At the PBEsol level, a neutral tantalum vacancy (VTa) in LaTa6Sn6 (space group P6/mmm) (26-atom cell, μi = μi(pure element)) shows a formation energy of 2.18 eV.
According to PBEsol, a neutral iron vacancy (VFe) in FeIrO4 (space group I41md) (24-atom cell, μi = μi(pure element)) (remark: doubtful) has a formation energy of 4.82 eV.
According to r2SCAN, a neutral Al vacancy (next to 6 Al, 2 Ga and 4 Zn) in Zn2Ga2Al3 (space group P-1) (28-atom cell, from the pure elements) has a formation energy of 0.22 eV.
At the PBEsol level, the neutral hydrogen interstitial (H_i) in Zr5TaSi4 (space group P4/m) (30-atom cell, μi = μi(pure element)) shows a formation energy of -1.02 eV.
At the r2SCAN level, a neutral O vacancy (site 2 of 4) in WV2IrO8 (space group Imm2) (36-atom cell, from the pure elements) shows a formation energy of 4.33 eV.
According to AM05, a neutral gallium antisite on the platinum site (GaPt) in SrPtGa6 (space group P4/mmm) (32-atom cell, μi = μi(pure element)) (remark: doubtful: it includes the strain energy of another functional's geometry) has a formation energy of 1.78 eV.
According to PET-MAD-S 1.6 (machine-learned potential), the neutral carbon interstitial (C_i) in TiNbZn2 (space group P4/mmm) (32-atom cell, μi = μi(pure element)) has a formation energy of -0.27 eV.
According to r2SCAN+D4, a neutral indium vacancy (VIn) in Fr2AgInCl6 (space group Fm-3m) (40-atom cell, μi = μi(pure element)) has a formation energy of 5.62 eV.
At the HSE06 level, a neutral molybdenum antisite on the palladium site (MoPd) in Hf3Mo2Pd (space group Cmmm) (24-atom cell, μi = μi(pure element)) (remark: doubtful: it includes the strain energy of another functional's geometry) shows a formation energy of 2.56 eV.
According to r2SCAN, a neutral Pd vacancy in PdAuSnBi (space group P3m1) (36-atom cell, from the pure elements) has a formation energy of 0.75 eV.
At the MS2 level, a neutral Sn-on-Hf antisite in HfSnS2Te2 (space group Imma) (24-atom cell, from the pure elements) (remark: doubtful: it includes the strain energy of another functional's geometry) shows a formation energy of 2.73 eV.
At the SOGGA level, the neutral hydrogen interstitial (H_i) in CaYPd6 (space group P-6m2) (24-atom cell, μi = μi(pure element)) (remark: doubtful: it includes the strain energy of another functional's geometry) shows a formation energy of -0.92 eV.
According to HSE06, the neutral hydrogen interstitial (H_i) in ScSeS (space group C2/m) (36-atom cell, μi = μi(pure element)) (remark: doubtful: it includes the strain energy of another functional's geometry) has a formation energy of 1.40 eV.
According to rVV10, a neutral S-on-W antisite in WSnS4 (space group P-3m1) (48-atom cell, from the pure elements) (remark: doubtful) has a formation energy of 4.78 eV.
According to r2SCAN, a neutral nickel vacancy (VNi) (site 3 of 5) in NbCrNi14 (space group P4/mmm) (32-atom cell, μi = μi(pure element)) (remark: doubtful) has a formation energy of 1.76 eV.
At the HSE06 level, a neutral titanium antisite on the iridium site (TiIr) in HfTiIr4Zn2 (space group P4/mmm) (32-atom cell, μi = μi(pure element)) (remark: doubtful: it includes the strain energy of another functional's geometry) shows a formation energy of 2.11 eV.
According to r2SCAN, a neutral copper antisite on the palladium site (Cu_Pd) in V3PdCu (space group I4mm) (25-atom cell, μi = μi(pure element)) has a formation energy of 0.70 eV.
At the r2SCAN+D4 level, a neutral native hydrogen interstitial (H_i) in CsGaBiH (space group P3m1) (36-atom cell, μi = μi(pure element)) (remark: doubtful) shows a formation energy of 0.78 eV.
According to r2SCAN, a neutral oxygen vacancy (VO) (3-fold site) in NiBi2PtO6 (space group R3) (30-atom cell, μi = μi(pure element)) has a formation energy of 2.67 eV.
According to PBEsol, a neutral titanium vacancy (VTi) (next to 4 Cu and 8 Ti) in Ti3Cu (space group P4/mmm) (Cu-rich limit, 32-atom supercell) has a formation energy of 2.31 eV.
At the LAK level, a neutral cesium vacancy (VCs) in CsMg4As3 (space group P4/mmm) (32-atom cell, μi = μi(pure element)) (remark: doubtful: it includes the strain energy of another functional's geometry) shows a formation energy of 3.29 eV.
At the r2SCAN+rVV10 level, a neutral antimony vacancy (VSb) (next to 2 Co) in Co3AuSb12 (space group R-3) (32-atom cell, μi = μi(pure element)) (remark: doubtful: it includes the strain energy of another functional's geometry) shows a formation energy of 2.13 eV.
According to PBEsol, a neutral Ge interstitial in CoNbGe2 (space group P4/nmm) (32-atom cell, from the pure elements) has a formation energy of 4.71 eV.
At the r2SCAN+SOC level, a neutral tantalum vacancy (VTa) in Ta2Ru3In (space group P4/mmm) (24-atom cell, μi = μi(pure element)) shows a formation energy of 1.72 eV.